Compound & Symmetry & Case & Method & Remark & Result \\
\hline
TiN (100), bare & - & tetrakis(dimethylamido)hafnium adsorbed on a full inhibitor layer of butanal (bound by butanal → C4H7O* + ½ H2; 5.6 per nm²), 1.78 nm² supercell & transition-state theory on optB88-vdW//r2SCAN+rVV10 & not checked against measurements; with estimated vibrations & log10(k_des/s⁻¹) for molecular desorption at 150 °C 9.0; log10(k_des/s⁻¹) for molecular desorption at 250 °C 11.0; log10(k_des/s⁻¹) for molecular desorption at 350 °C 12.3 \\
α-cristobalite SiO2(101) at a single-silanol coverage of 4.9 groups/nm² & - & etch step (*O)3Si(NH2) + HF(g) → (*O)2SiF(NH2) + *OH (HF breaking the Si-O back bond), 1.63 nm² surface cell & r2SCAN+rVV10 & - & Si-F distance at the transition state (a bond that the reaction forms) 1.93 Å; O-H distance at the transition state (a bond that the reaction forms) 1.11 Å; scissile F–H bond length in the transition structure 1.27 Å; scissile Si–O bond length in the transition structure 1.79 Å; lower bound for the imaginary wavenumber at the transition state 485 cm-1 \\
Si(100)-(2×1) passivated with one H per dimer atom (two per dimer) & - & etch step (*Si)2(*SiH)SiH + HBr(g) → (*Si)2SiHBr + *SiH2 (HBr breaking the Si-Si dimer bond), 1.18 nm² surface cell & r2SCAN+rVV10 & - & ZPE correction to the activation energy from the adsorbed state -0.02 eV; ZPE(TS) − ZPE(separated reactants) -0.01 eV; ΔZPE_ads (before reaction) 0.01 eV; ZPE(product) − ZPE(separated reactants) 0.08 eV \\
Pd2Al3 & P-3m1 & D513 structure, in tension along [0001], other stresses relaxed & DFT-r2SCAN & - & elastic strain energy per atom under a tensile strain of 1% 1.2 meV/atom; elastic strain energy per atom under a tensile strain of 2.5% 6.9 meV/atom; elastic strain energy per atom under a tensile strain of 5% 25.4 meV/atom; elastic strain energy per atom under a tensile strain of 7.5% 51.6 meV/atom; elastic strain energy per atom under a tensile strain of 10% 83.1 meV/atom; elastic strain energy per atom under a tensile strain of 12.5% 118.1 meV/atom \\
gas-phase fragmentation of As(SiH3) into atomic arsenic and SiH3 & - & - & ωB97M-V//ωB97X-D3(BJ) & not checked against measurements & dissociation energy at 0 K 2.48 eV \\
sulfur at the coincidence-lattice interface of copper (111) with the tantalum-terminated (0001) face of WC-type TaN & - & solute on an Cu site 1.1 Å from the interface, one per 0.66 nm², 4:3 cell match, 30° rotation, TaN strain -0.6% and -0.6% & DFT-r2SCAN & not checked against measurements; an idealized interface, with no sites tried inside the TaN & segregation energy ΔE_seg from a bulk Cu substitutional site (negative if bound) -0.77 eV \\
amorphous multicomponent oxide with In, Ga and Zn cations in a mole ratio of 1:3:2 & - & Zn atom (neighbours O at 1.92, 1.95 and 2.33 Å; H at 1.65 Å; nearest metal Zn at 2.90 Å; 1.65 Å from the defect) at an O vacancy holding one H (charge 0; as H on metal; the missing O was bonded to 1 In, 1 Ga and 1 Zn; nearest metals Zn at 1.8 Å, Ga at 1.8 Å, In at 2.5 Å, Ga at 3.1 Å and Zn at 3.2 Å) & LAK on r2SCAN geometries & a learned potential made the glass; this form is never the stable one in HSE06 & s contribution to the local spin moment in the PAW sphere -0.004 electrons; p-electron spin moment of the atom within its PAW sphere 0.010 electrons; atomic d spin population ρd within the PAW radius 0.016 electrons \\
Si2H6* on Cu(111) & - & - & optB88-vdW//rev-vdW-DF2 & the same calculation in rev-vdW-DF2 missed its lab check; an adsorbate has partly split & E_ads (negative if bound) -0.82 eV; reaction energy of formation from gaseous SiH4 and gaseous H2 -0.69 eV \\
the gas-phase ligand exchange MoCl4 + SiH2Cl2 → MoHCl3 + SiHCl3 & - & - & ωB97M-V//ωB97X-D3(BJ) & not checked against measurements & ΔrH(298 K) 3.3 kJ/mol; Gibbs free energy of the products relative to the reactants at 100 °C and 1 bar 0.0 kJ/mol; Gibbs free energy of the products relative to the reactants at 200 °C and 1 bar -1.4 kJ/mol; Gibbs free energy of the products relative to the reactants at 300 °C and 1 bar -3.0 kJ/mol; Gibbs free energy of the products relative to the reactants at 400 °C and 1 bar -4.6 kJ/mol \\
GaN(10-10), with one NH2 on each top Ga and one H on each top N & - & Cl atom (in ClMoO2; bonded to Mo) of the adsorbed product of the step N-H* + MoO2Cl2 → N-MoO2Cl* + HCl, coverage 1.01 per nm² & r2SCAN ΔSCF on r2SCAN+rVV10 geometries & not checked against measurements; the product may have lower forms & Cl 2p3/2 XPS chemical shift referenced to the Cl atom bonded to Mo in the free MoO2Cl2 molecule -4.01 eV; initial-state contribution to the Cl 2p3/2 core-level shift relative to Cl bonded to Mo in gas-phase MoO2Cl2 -2.71 eV; screening contribution to the Cl 2p3/2 binding energy shift with respect to Cl bound to Mo in gaseous MoO2Cl2 -1.30 eV \\
polar orthorhombic (Pca2_1) Hf0.5Zr0.5O2, La on 6.25% of cation sites, Ge on 3.12% of cation sites, compensating O vacancies on 1.56% of O sites & - & unstressed, one Zr15Hf14La2GeO63 SQS, uniform polarization inversion, SA-type oxygen displacement across the cation planes, Pbcm structure on the path & DFT-r2SCAN & not checked against measurements & transition-state energy for polarization switching, relative to the initial polar state 149.1 meV per formula unit; energy difference between the reversed and initial states at fixed dopant positions 34.6 meV per formula unit; Ps = ΔP/2 along the c axis 70.6 μC/cm2 \\
β-Si3N4(0001) with 6.0 NH2 and 6.0 NH per nm² & - & adsorbed product of the step N-H* + Ti(OiPr)4 → N-Ti(OiPr)3* + iPrOH, coverage 0.67 per nm² & r2SCAN on r2SCAN+rVV10 geometries & the product may have lower forms & change in vacuum level on adsorption (after minus before) 0.08 eV \\
Si0.5Ge0.5(100), with OH on each dimer's Si and H on its Ge, on alternate sides of the row & - & reaction aniline → NHPh* + H* (by N-H scission, opening one of the surface's Si-Ge bonds), 1.22 nm² cell & optB88-vdW//r2SCAN+rVV10 & r2SCAN+rVV10 missed its lab check on barriers; a higher saddle may lie on the way; one random arrangement of the alloy & transition-state energy relative to the adsorbed state 0.91 eV; transition-state energy referenced to the reactants at infinite separation 0.06 eV \\
thermal ALD of Mo on Mo(110) from MoH2(EtCp)2, then O3, then H2 & - & doses: 10 Pa for 2 s then 100 Pa for 10 s then 100 Pa for 10 s, with 5 s purges & a mean-field microkinetic model on r2SCAN+rVV10//rev-vdW-DF2 (worse than guessing on published processes) & this model missed its lab check; the precursor already loosens a ligand as it lands; the model has no sink for the precursor's carbon, so any that stays limits growth; saturation is unsure, as dense layers rebuild the surface; no growth of Mo, with solid MoO2 favoured; that may be false, as this functional puts deposition too far uphill & net Mo loading per cycle at T = 100 °C 0.00 atoms/nm²; net Mo loading per cycle at T = 200 °C 0.00 atoms/nm² \\
a-InGaZnO4 (cooling rate 270 K/ps) & - & O atom (bonded to 1 In, 1 Ga and 1 Zn at 1.86 to 2.09 Å), undefected host, quenched structure no. 1 & LAK on r2SCAN geometries & such values missed their lab check; a learned potential made the glass & ¹⁷O NMR quadrupolar coupling parameter C_Q 5.05 MHz \\
ZB InP & - & Mn atom occupying an In lattice site (MnIn), 1 × 10^20 defects per cm^3, each with charge -1 and 5 unpaired electrons, no phonon scattering by free carriers & r2SCAN + T-matrix and Boltzmann transport & this method missed its lab check on dopants that give free carriers; the defect's scattering is probably a little low; leaves out scattering by the defect's spin or reorientation; the change in the bonds probably reaches beyond the atoms calculated & lattice contribution to the thermal conductivity at 200 K 52.0 W m⁻¹ K⁻¹; lattice contribution to the thermal conductivity at 400 K 27.8 W m⁻¹ K⁻¹; lattice contribution to the thermal conductivity at 600 K 18.0 W m⁻¹ K⁻¹ \\